First-principles data

## orthorhombic MgSeO3 (space group Pnma, orthorhombic), C incorporated on the O sublattice, Wyckoff 8d, x = 0.18, y = 0.08, z = 0.36
DD-RSH-CAM results
(4+/2+) level relative to the valence band maximum: 2.51 eV
(4+/2+) level's depth below the conduction band minimum: 4.59 eV
(2+/1+) level relative to the valence band maximum: 2.74 eV
(2+/1+) level's depth below the conduction band minimum: 4.36 eV
(1−/2−) level relative to the valence band maximum: 3.98 eV
(1−/2−) level's depth below the conduction band minimum: 3.12 eV

## monoclinic MgTi11O20 (space group Cm, monoclinic), (010)-oriented surface, Ti2O2-terminated, with 2 O beneath, from the bulk band edges
DFT-HSE06 results
electron affinity χ: 1.2 eV

## rutile ZnF2 (space group P42/mnm), self-trapped hole
DFT-r2SCAN results
EST: 0.93 eV
level position above the VBM: 2.51 eV
structural distortion energy ΔE_dist: 1.58 eV
hopping barrier: 0.34 eV

## orthorhombic Mn2GeO4 (space group Pbam, orthorhombic), (101)-oriented surface, O-terminated, with O beneath
r²SCAN+U results
average surface stress (fxx + fyy)/2 (positive in tension): 1.5 N/m

## rhombohedral SnGeTe2 (space group R3m, rhombohedral), Ni incorporated on the Ge sublattice
r²SCAN+rVV10 with HSE06 band edges results
number of unpaired electrons in the 0 charge state: 2
number of unpaired electrons in the -2 charge state: 0.00

## monoclinic Sn2TeSe6 (space group C2/m, monoclinic), native Sn interstitial, at the chemical potential limit most favorable to the defect
r²SCAN+rVV10 with HSE06 band edges results
formation energy for EF in the middle of the band gap: 0.88 eV

## HfGe2 (space group Cmcm), (021) surface, ending in Ge over Ge and Hf
DFT-r2SCAN results
average surface stress (fxx + fyy)/2 (positive in tension): 2.9 N/m

## zincblende ZnSe, Mg(i) migration, +2 charge state
DFT-r2SCAN results
3D migration barrier: 0.79 eV

## cubic MgFe2O4 (space group Fd-3m, cubic), (110)-oriented surface, terminated by a half layer of O, with a half layer of Fe, a half layer of O and MgFeO2 beneath
r²SCAN+U results
displacement of surface oxygen atoms away from the middle of the slab: -0.07 angstrom

## Cs3AsS4 (space group Pnma), Cl on S's site, site 4c at 0.21 0.25 0.75
r²SCAN+rVV10 with HSE06 band edges results
(1+/0) level relative to the valence band maximum: 1.48 eV
(1+/0) level's depth below the conduction band minimum: 2.00 eV
(0/1−) level relative to the valence band maximum: 2.02 eV
(0/1−) level's depth below the conduction band minimum: 1.45 eV

## cubic ZnTe, Cu incorporated on the Zn sublattice, at the chemical potential limit most favorable to the defect
r²SCAN+rVV10 with HSE06 band edges results
formation energy for EF in the middle of the band gap: -0.25 eV

## Zn0.978Ca0.022Se (space group F-43m), random alloy
DFT-HSE06 results
calculated energy band gap: 2.4 eV

## monoclinic K3DyAs2S8 (space group C2/c, monoclinic), (11-1)-oriented surface, terminated by a half layer of K, with K and S beneath, from the bulk band edges
DFT-HSE06 results
remark: 4f levels left out
electron affinity χ: 2.1 eV

## 2H-CuAlO2 (space group P63/mmc, hexagonal), Cl incorporated on the O sublattice, at the chemical potential limit most favorable to the defect
r²SCAN with HSE06 band edges results
remark: further charges may be stable
formation energy at the VBM for charge state +1: 2.76 eV

## zircon-type ZrSiO4, B(i) migration, +3 charge state
DFT-HSE06 results
energy barrier for migration along [0 0 1]: 0.57 eV

## CuAlxIn1−xSe2 (x = 0.5) (space group I-42d, tetragonal), random alloy
DFT-r2SCAN results
enthalpy of mixing: 6.4 meV/atom
mixing enthalpy interaction parameter: 0.103 eV per shared site
density: 5.27 g cm⁻³
unit-cell volume increase over the Vegard value: -0.1 %

## tetragonal CaMg3SiN4 (space group I41/a, tetragonal), P incorporated on the Si sublattice, at the chemical potential limit most favorable to the defect
r²SCAN with HSE06 band edges results
formation energy for EF in the middle of the band gap: -0.25 eV

## Co4Ni3 (space group Immm), (011) surface, ending in Ni over Co
DFT-r2SCAN results
vacuum work function: 4.6 eV

## triclinic BaAl2(P2O7)2 (space group P-1, triclinic), Ba vacancy defect, at the chemical potential limit most favorable to the defect
r²SCAN with HSE06 band edges results
formation energy at the VBM for charge state +2: 4.10 eV
formation energy at the VBM for charge state 0: 3.79 eV
formation energy at the VBM for charge state -1: 4.05 eV
formation energy at the VBM for charge state -2: 6.38 eV

## α-BeO, O vacancy defect complexed with Li incorporated on the Be sublattice
DFT-HSE06 results
remark: some electrons of Li_Be–v_O(-4) may be the host's own; Li_Be–v_O(-4) has rearranged away from the named sites; Li_Be–v_O(-4) may not be converged; v_O(-3) has rearranged away from the named sites
binding energy for Li(Be) (q = -1) + Vac(O) (q = -3) ⇌ (Li(Be)-Vac(O)) (q = -4) (isolated defects minus complex): -1.33 eV

## Ti2.2Mn0.8AlC (space group Pm-3m, cubic), random alloy
DFT-r2SCAN results
enthalpy of mixing: 11.7 meV/atom
mixing enthalpy interaction parameter: 0.100 eV per shared site
total spin moment per atom: 0.00 μ_B/atom
density: 4.45 g cm⁻³
unit-cell volume increase over the Vegard value: 1.1 %

## cubic MgO2, O vacancy defect
r²SCAN with HSE06 band edges results
number of unpaired electrons in the 0 charge state: 0.00
number of unpaired electrons in the -1 charge state: 1
number of unpaired electrons in the -2 charge state: 0.00

## orthorhombic HfO2 (space group Pca21, orthorhombic), native O interstitial complexed with Zr incorporated on the Hf sublattice
DFT-r2SCAN results
remark: the host may rearrange around Zr_Hf–O_i(+2)
(2+/0) level relative to the valence band maximum: 0.07 eV

## SnB4O7 (space group Pmn21), (110) surface, ending in O over Sn
DFT-r2SCAN results
displacement of surface oxygen atoms away from the middle of the slab: -0.05 angstrom

## orthorhombic SrCa2In2Ge (space group Cmcm, orthorhombic), (100)-oriented surface, SrCa2In2Ge-terminated, with SrCa2In2Ge beneath
DFT-r2SCAN results
surface formation energy: 0.8 J/m^2

## cubic Sc2O3 (space group Ia-3), Mg on Sc's site next to interstitial H
PBE0 results
(1+/0) level relative to the valence band maximum: 0.78 eV
(0/2−) level relative to the valence band maximum: 4.55 eV

## La2FeAlO6 (space group R-3), (10-11) surface, ending in O over half a plane of Al and LaO, from the bulk band edges
DFT-HSE06 results
ionization potential (IP): 7.0 eV

## SrInF5 (space group C2/c), (110) surface, ending in F over F and F, from the bulk band edges
DFT-HSE06 results
ionization potential (IP): 12.6 eV

## MgVCrO4 (space group I41/a), random alloy
DFT-HSE06 results
calculated energy band gap: 2.9 eV

## cubic Cd4Te3Se (space group P-43m, cubic), vanadium incorporated on the Cd sublattice, at the chemical potential limit most favorable to the defect
r²SCAN+rVV10 with HSE06 band edges results
formation energy for EF in the middle of the band gap: 1.30 eV

## InGaAs2, P migration by the interstitial mechanism, ordered zinc-blende, charge +1
DFT-r2SCAN results
energy barrier for diffusion within the (0 0 1) plane: 0.84 eV

## ScSe2 (space group C2/m), interstitial H, in the growth that favours it most
r²SCAN with HSE06 band edges results
formation energy at the VBM for charge state +1: 0.90 eV
formation energy at the VBM for charge state 0: 1.78 eV